Computed values

Task: estimate the HSE result for the (11-20) surface of In3Al2P3Sb2 [R3m] (4.2 Å film).
Answer: calculated band gap 2.25 eV

Q: What does r2SCAN+D3(BJ)-ATM give for a neutral Pt-on-Ta antisite in Ta2PtAl3 [R-3m] (24-atom cell)?
A: The average DOS within approximately ±0.4 eV of the Fermi level is 0.403 states/eV per atom.

Q: What does HSE give for neutral tantalum on the tungsten site (site 3 of 3) in monoclinic TaW$_3$Mo$_2$N$_6$ [Cm, no. 8] (36-atom cell, chemical potentials of the pure elements) (remark: doubtful: it includes the strain energy of another functional's geometry)?
A: The formation energy E$_f$ is -2.69 eV.

Q: What does r2SCAN+D3(BJ) give for a neutral Se-on-S antisite (next to 3 Sn) in TaSn2S2Se4 [P3m1] (36-atom cell)?
A: The average DOS within approximately ±0.4 eV of the Fermi level is 0.237 states/eV per atom.

Task: estimate the r2SCAN+rVV10 result for 2H-MoSe2 [P63/mmc].
Answer: calculated largest energy gap near the Fermi level 0.985 eV and calculated energy separation between the highest filled and lowest empty states 0.985 eV
When it is measured, the band gap is 1.1 eV (n-type).

Task: estimate the r²SCAN result for a substitutional rhodium impurity at the cobalt site (site 5 of 6) in trigonal Ru$_3$Co$_6$Cu$_5$ [P3m1, no. 156] (Rh doping level: 16.7%).
Answer: average DOS within approximately ±0.4 eV of the Fermi level 0.827 states/eV per atom, spin polarization P close to the Fermi level -21.75 % and highest spin moment of any atom 2.049 μB

Q: What does HISS give for Al4Ti3C6 [R-3m]?
A: The average DOS within approximately ±0.4 eV of the Fermi level is 0.087 states/eV per atom.

Task: estimate the PET-OMat-S (machine-learned potential) result for Mg2SSe [Pmn21].
Answer: highest phonon frequency at q = 0 for the cell used in the calculation 330.4 cm⁻¹

Task: estimate the r²SCAN result for a tetragonal Ti$_3$Ru$_2$(1 1 0) slab [P4/mmm, no. 123] (4.3 Å slab).
Answer: average DOS within approximately ±0.2 eV of the Fermi level 0.718 states/eV per atom

Q: What does HSE give for tetragonal ordered KMgAs$_{0.5}$Sb$_{0.5}$ [P4mm, no. 99]?
A: The incompressibility is 26 GPa.

Task: estimate the HSE result for Sb substituting for Hg (site 1 of 2) in Hg2ZnTe3 [P3m1] (1 in 8) (remark: doubtful: it includes the strain energy of another functional's geometry).
Answer: substitutional energy 2.08 eV

Q: What does TASK give for a 2D form of trigonal Nb$_3$SBr$_7$ [P3m1, no. 156] (1L)?
A: The calculated band gap is 1.24 eV.